| formula | symmetry | system | experimental value | method | remark | result |
|---|---|---|---|---|---|---|
| a-InGaZnO (In:Ga:Zn = 1:3:2) | - | O atom (bonded to 2 In, 1 Ga and 1 Zn; 3.50 Å from the defect) at an O vacancy (charge +2; the missing O was bonded to 2 In, 1 Ga and 1 Zn; nearest metals Ga at 2.1 Å, In at 2.3 Å, Zn at 2.5 Å, In at 2.7 Å and Ga at 3.6 Å) | - | r2SCAN | such values missed their lab check; a learned potential made the glass; includes a lasting rearrangement of the glass | ¹⁷O quadrupolar coupling constant C_Q -1.49 MHz; η (EFG) 0.82 |
| gaseous La(tBu)Cl2 | - | - | - | PBE0-D3(BJ) | - | molecular dipole 5.15 D; orbital energy of the HOMO -6.03 eV; theoretical E_LUMO − E_HOMO 4.05 eV; zero-point correction 314.9 kJ mol⁻¹; standard entropy S° at 298 K 454 J/(mol K); harmonic frequency of the strongest IR band 3003 1/cm |
| 4H-SiC | P63mc | B on Si's site next to Cl on C's site, 4H polytype, charge 0, C1 symmetry, atom: the defect's B, with 3 C as neighbours | - | r2SCAN | - | ωE (stiffest axis, all other atoms clamped) 747 1/cm; Einstein wavenumber along the intermediate principal axis (all other atoms fixed) 725 1/cm; Einstein wavenumber along the softest principal axis (all other atoms fixed) 544 1/cm |
| bare Si(100) p(2×2) surface with tilted dimers | - | surface Si atom (bonded to 3 Si, and to Mo of the adsorbate; 0.3 Å below the adsorbate-free surface's top heavy atom) beside the adsorbed product of the step MoO2Cl2 → MoO2Cl* + Cl*, areal coverage of 0.85 per square nanometer | - | r2SCAN on r2SCAN+rVV10 geometries | the product may have lower forms | ground-state Bader charge of Si 0.06 e |
| BHCl2 adsorbed on Ni(111) | - | - | - | rev-vdW-DF2 | this method missed its lab check on binding energies | ΔG_ads (harmonic approximation, 200 °C, 10 Pa) -0.26 eV; ΔG_ads (harmonic approximation, 300 °C, 10 Pa) -0.01 eV; ΔG_ads (harmonic approximation, 400 °C, 10 Pa) 0.25 eV |
| a-SiO2 with 4.1 surface OH sites per nm² | - | band of the C-C stretch of CH bonded to two C and Hf (the higher in wavenumber of 2 such; 2 modes per cell) at the reacting site before the step O-H* + O-Hf(C5H5)(NMe2)2* → (O)2Hf(C5H5)(NMe2)* + HNMe2 (earlier: HfCp(NMe2)3 binds at O-H and loses NMe2 as HNMe2), 1.5 nm² surface cell | - | r2SCAN+rVV10 | one small patch, and a learned potential made the glass | average bond length for the stretching mode 1.416 angstrom; k∥ (Cartesian, interatomic, along the bond) 29.0 eV/Å²; assigned motion's contribution to the vibrational band 72 % |
| the gas-phase reaction SnMe3(SiH3) → SnMe2(SiH3) + Me | - | - | - | PBE0-D3(BJ) | - | Sn-C bond distance to the departing ligand in the reactant complex 2.151 angstrom; total Mayer-Wiberg bond order to the leaving ligand 0.89; relaxed force constant of the cleaved bond, before cleavage 209 N/m; QTAIM charge of the leaving ligand in the reactant -0.38 e; unrelaxed electronic dissociation energy 322 kJ mol⁻¹ |
| Zr at the Cu(111)/TaN(0001) coincidence interface with N-terminated WC-type TaN | - | solute on the most compressed Cu site, one per 0.66 nm², 4:3 cell match, 30° rotation, TaN strain -0.6% and -0.6% | - | r2SCAN | not checked against measurements; an idealized interface, with no sites tried inside the TaN; the two sides sheared, so it depends on the coverage | E_seg relative to a substitutional site in bulk Cu (negative if bound) -0.12 eV |
| As7Lu2Ni12 | P-6 | r2SCAN-relaxed structure | - | r2SCAN + spin-orbit coupling + Boltzmann transport with a constant mean free path | the same calculation in r2SCAN missed its lab check; so anisotropic that a polycrystal's value can lie far from the mean | ordinary Hall effect (OHE) coefficient in a weak a-axis magnetic field at 295 K (negative for electrons) 5.21 ×10⁻¹⁰ m³/C; ordinary weak-field Hall coefficient at 295 K with the field along the c axis (negative for electron-like carriers) 16.3 ×10⁻¹⁰ m³/C; ordinary ⟨RH⟩ (295 K, B → 0, orientation average) 8.92 ×10⁻¹⁰ m³/C |
| BNi6Si2 | P-62m | - | a = 6.105, c = 2.895 Å (Fe2P type) | r2SCAN | - | cell length a 6.071 angstrom; c-axis lattice parameter 2.818 angstrom |
| amorphous AlN | - | one Kr atom | - | transition-state theory on PBE0-D3(BJ) on r2SCAN+rVV10 geometries | not checked against measurements; a learned potential made the glass; uncertain by an order of magnitude or more; a real film may be far more permeable; in some cells a lower path may be missing, or the gas only turns or shifts at the saddle | lg P at 25 °C (permeability P in mol/(m·s·Pa), dilute permeant, median over 5 cells) -158.6; lg P at 200 °C (permeability P in mol/(m·s·Pa), dilute permeant, median over 5 cells) -105.4; lg P at 400 °C (permeability P in mol/(m·s·Pa), dilute permeant, median over 5 cells) -78.4 |
| HfO2 in the centrosymmetric, antipolar orthorhombic Pbca structure | - | in-plane lattice fixed to the polar phase's (111) plane at 0% biaxial strain, most stable orientation of this phase | - | r2SCAN+rVV10 | - | Hf effective coordination number 6.9; average bond length of Hf 2.136 angstrom; O effective coordination number 3.5; average bond length of O 2.134 angstrom |